Computed values

[r²SCAN] Ba3Pt3Ga [C2/m]: mean Bader charge (Ba) = 1.23 e, mean Bader charge (Pt) = -1.33 e, mean Bader charge (Ga) = 0.31 e
[r²SCAN] BaCoGe2 (barium cobalt germanide) [Cmcm]: mean Bader charge (Ba) = 1.22 e, mean Bader charge (Co) = -0.08 e, mean Bader charge (Ge) = -0.57 e
[r²SCAN] NaAg2PO4 [I-42m]: mean Bader charge (Na) = 0.90 e, mean Bader charge (Ag) = 0.65 e, mean Bader charge (P) = 3.83 e, mean Bader charge (O) = -1.51 e
[r²SCAN] intermetallic MgCu2Zn3 [P6_3/mmc]: mean Bader charge (Mg) = 1.60 e, mean Bader charge (Cu) = -0.57 e, mean Bader charge (Zn) = -0.15 e
[r²SCAN] Co2ZnGe2 (cobalt zinc germanide) [Pmma]: mean Bader charge (Co) = -0.10 e, mean Bader charge (Zn) = 0.21 e, mean Bader charge (Ge) = 0.00 e
[r2SCAN+rVV10] SrSnTe2 (strontium tin telluride) [P4/mmm]: mean Bader charge (Sr) = 1.46 e, mean Bader charge (Sn) = 0.71 e, mean Bader charge (Te) = -1.09 e
[r2SCAN+rVV10] Ba2ZnPuS5 (barium zinc plutonium sulfide) [Cmc2_1]: mean Bader charge (Ba) = 1.49 e, mean Bader charge (Zn) = 0.90 e, mean Bader charge (Pu) = 1.94 e, mean Bader charge (S) = -1.16 e
[r²SCAN] HfTaMo [Amm2]: mean Bader charge (Hf) = 1.30 e, mean Bader charge (Ta) = -0.38 e, mean Bader charge (Mo) = -0.92 e
[r2SCAN+rVV10] C10H10Cl4OTi2 [P2_1/c]: mean Bader charge (Ti) = 2.03 e, mean Bader charge (H) = 0.11 e, mean Bader charge (C) = -0.16 e, mean Bader charge (O) = -1.09 e, mean Bader charge (Cl) = -0.60 e
[r²SCAN] intermetallic SrZnIn3 [I4mm]: mean Bader charge (Sr) = 1.39 e, mean Bader charge (Zn) = -0.38 e, mean Bader charge (In) = -0.34 e
[r²SCAN] intermetallic Y3Mg4Cu2 [C2/m]: mean Bader charge (Y) = 1.17 e, mean Bader charge (Mg) = 0.54 e, mean Bader charge (Cu) = -2.83 e
[r²SCAN] intermetallic MgZrPtAu [F-43m]: mean Bader charge (Mg) = 1.61 e, mean Bader charge (Zr) = 1.80 e, mean Bader charge (Pt) = -1.89 e, mean Bader charge (Au) = -1.52 e
[r2SCAN+rVV10] Rb2Ce2CdSe6 (rubidium cerium cadmium selenide) [C2/m]: mean Bader charge (Rb) = 0.81 e, mean Bader charge (Ce) = 1.86 e, mean Bader charge (Cd) = 0.91 e, mean Bader charge (Se) = -1.04 e
[r²SCAN] dolomite calcium magnesium carbonate [R-3]: mean Bader charge (Ca) = 1.67 e, mean Bader charge (Mg) = 1.78 e, mean Bader charge (C) = 2.38 e, mean Bader charge (O) = -1.37 e
[r²SCAN] Ca2PoF2 [I4/mmm]: mean Bader charge (Ca) = 1.58 e, mean Bader charge (Po) = -1.42 e, mean Bader charge (F) = -0.88 e
[r²SCAN] Ca2YMgS4 (calcium yttrium magnesium sulfide) [P2/m]: mean Bader charge (Ca) = 1.45 e, mean Bader charge (Y) = 1.85 e, mean Bader charge (Mg) = 1.72 e, mean Bader charge (S) = -1.62 e
[r²SCAN] Mg4Cu2In3 [C2/m]: mean Bader charge (Mg) = 1.46 e, mean Bader charge (Cu) = -1.34 e, mean Bader charge (In) = -1.05 e
[r²SCAN] intermetallic Mg2Ag3Au3 [Immm]: mean Bader charge (Mg) = 1.61 e, mean Bader charge (Ag) = -0.21 e, mean Bader charge (Au) = -0.87 e
[r2SCAN+U] LiVSi2O6 [C2/c]: mean Bader charge (Li) = 0.92 e, mean Bader charge (V) = 2.01 e, mean Bader charge (Si) = 3.34 e, mean Bader charge (O) = -1.60 e
[r²SCAN] SrAl2(SeO3)4 [P-1]: mean Bader charge (Sr) = 1.72 e, mean Bader charge (Al) = 2.60 e, mean Bader charge (Se) = 2.10 e, mean Bader charge (O) = -1.28 e
[r²SCAN] Ti2Nb4Ga3C3 [C2/c]: mean Bader charge (Ti) = 1.49 e, mean Bader charge (Nb) = 1.29 e, mean Bader charge (Ga) = -0.78 e, mean Bader charge (C) = -1.93 e
[r²SCAN] intermetallic FeNi6Rh [P-6m2]: mean Bader charge (Fe) = 0.54 e, mean Bader charge (Ni) = -0.04 e, mean Bader charge (Rh) = -0.30 e
[r2SCAN+rVV10] Y3ScSe6 (yttrium scandium selenide) [R-3]: mean Bader charge (Y) = 1.98 e, mean Bader charge (Sc) = 1.82 e, mean Bader charge (Se) = -1.30 e
[r²SCAN] Hf2MnB2 (hafnium manganese boride) [P4/mbm]: mean Bader charge (Hf) = 1.61 e, mean Bader charge (Mn) = -0.33 e, mean Bader charge (B) = -1.44 e
[r2SCAN+rVV10] C14H6CuN7 [C222_1]: mean Bader charge (Cu) = 0.95 e, mean Bader charge (C) = 0.54 e, mean Bader charge (N) = -1.31 e, mean Bader charge (H) = 0.12 e
[r²SCAN] RbGdMo2O8 [P-3m1]: mean Bader charge (Rb) = 0.90 e, mean Bader charge (Gd) = 2.28 e, mean Bader charge (Mo) = 2.73 e, mean Bader charge (O) = -1.08 e
[r²SCAN] intermetallic Mg3Ni8Sn [R3m]: mean Bader charge (Mg) = 1.61 e, mean Bader charge (Ni) = -0.63 e, mean Bader charge (Sn) = 0.21 e
[r2SCAN+U+rVV10] copper(II) hexafluoroarsenate [P-1]: mean Bader charge (Cu) = 1.53 e, mean Bader charge (As) = 3.26 e, mean Bader charge (F) = -0.67 e
[r²SCAN] CuMnHfSe4 (copper manganese hafnium selenide) [Imma]: mean Bader charge (Cu) = 0.50 e, mean Bader charge (Mn) = 1.20 e, mean Bader charge (Hf) = 2.09 e, mean Bader charge (Se) = -0.95 e
[r2SCAN+rVV10] PdTeS [P3m1]: mean Bader charge (Pd) = 0.11 e, mean Bader charge (Te) = 0.43 e, mean Bader charge (S) = -0.54 e
[r2SCAN+rVV10] Ba2AsP [Cm]: mean Bader charge (Ba) = 1.26 e, mean Bader charge (As) = -1.20 e, mean Bader charge (P) = -1.32 e
[r2SCAN+U] post-spinel NaMn2O4: mean Bader charge (Na) = 0.88 e, mean Bader charge (Mn) = 1.90 e, mean Bader charge (O) = -1.17 e